Computed values

Ru2RhNi [P3m1]; LDA; computed band gap E_g: 0.00 eV
YGaN2 [P3m1]; LDA; computed band gap E_g: 0.99 eV
SrGaGeH [P3m1], biaxially strained by +1% in the (0001) plane; MS2; computed band gap E_g: 0.55 eV
antifluorite Li2S [Fm-3m], +1.5% biaxial strain in the (110) plane; GW (G0W0@PBE); computed band gap E_g: 4.94 eV
indium phosphide, biaxially strained by -1% in the (001) plane; PBE+D3(BJ); computed band gap E_g: 0.71 eV; vs expt.: unstrained InP (F-43m): band gap = 1.41 eV
Cu3AgI4 [P-43m]; PBEsol; computed band gap E_g: 1.08 eV
wurtzite silicon carbide, strained +1.5% in shear between [0001] and [11-20]; GFN1-xTB (tight binding); computed band gap E_g: 2.68 eV; vs expt.: unstrained SiC (2H, P63mc): band gap = 3.3 eV (298 K, indirect, approximate)
hexagonal lithium phosphide, biaxially strained by -1% in the (11-20) plane; PBEsol; computed band gap E_g: 0.55 eV
NaLiNb2O6 [R3]; HSE06; computed band gap E_g: 5.49 eV
magnesium oxide; PBE+D3(BJ); computed band gap E_g: 4.42 eV; vs expt.: band gap = 7.5 eV (cubic)
aluminum nitride, at p = 4.5 GPa; HSE06+D3(BJ); computed band gap E_g: 5.74 eV; vs expt.: AlN (wurtzite, P63mc) at ambient pressure: band gap = 6.1 eV (0 K)
LaGa2 [P6/mmm]; PBE+rVV10L; computed band gap E_g: 0.00 eV; vs expt.: band gap = 0 eV (a metal, no gap)
rock-salt lithium chloride, biaxially strained by +1.5% in the (110) plane; HSE06@PBE; computed band gap E_g: 7.56 eV; vs expt.: unstrained LiCl (rock-salt, Fm-3m): band gap = 9.5 eV (approximate)
ordered Si0.5Ge0.5 [P-6m2], biaxially strained by -3.6% in the (10-10) plane; HSE06 (remark: doubtful: the step to a band edge, which was taken from another method's bands, may not hold here); computed band gap E_g: 0.36 eV; vs expt.: Si0.5Ge0.5 (alloy, amorphous): optical gap = 1.43 eV (film, hydrogenated a-Si,Ge:H, about 50 at.% Ge, magnetron sputtered, Tauc plot)
lithium fluoride, ε_[001] = +0.5%, uniaxial; HSE06@PBE; computed band gap E_g: 11.39 eV; vs expt.: unstrained LiF (Fm-3m): band gap = 13.7 eV (single crystal, direct)
BaAgSF [P4/nmm]; LDA+U; computed band gap E_g: 1.57 eV
villiaumite (sodium fluoride); HSE06@PBE; computed band gap E_g: 8.51 eV; vs expt.: band gap = 11.5 eV (approximate value)
cubic BaSnO3 [Pm-3m], at 10 GPa; HSE06@PBE; computed band gap E_g: 3.38 eV; vs expt.: BaSnO3 (cubic perovskite, Pm-3m) at ambient pressure: band gap = 2.99 eV (single crystal, 297 K, indirect, optical transmission)
BInN2 [I-42d]; GW (G0W0@PBE); computed band gap E_g: 2.86 eV
3R-copper aluminum oxide, biaxially strained by -2% in the (0001) plane; PBEsol; computed band gap E_g: 1.94 eV
rock-salt cesium fluoride, at p = 2 GPa; GW (G0W0@PBE); computed band gap E_g: 8.37 eV; vs expt.: CsF (rocksalt, Fm-3m) at ambient pressure: band gap = 9.9 eV
PdAuSnSb [P3m1]; WC; computed band gap E_g: 0.00 eV
rock-salt potassium bromide [Fm-3m]; PBE; computed band gap E_g: 4.30 eV; vs expt.: band gap = 7.4 eV (rock salt, mostly low-temperature values)
TiPtSi [F-43m]; GW (G0W0@PBE); computed band gap E_g: 1.32 eV